DFT results

compound, space group, case, functional, height relative to the unrelaxed terrace [Å], d_min(Cl-Co) [Å]
cubic Co, Fm-3m, "atomic chlorine adsorbed on the (111) surface, unreconstructed stepped (332) surface, 11.3 Å wide terraces, close-packed B steps with triangular microfacets, Cl adsorbed in fcc hollows at the terrace center every 7.3 Å parallel to the step, each bound to 3 terrace Co", DFT-PBEsol, 1.77, 2.27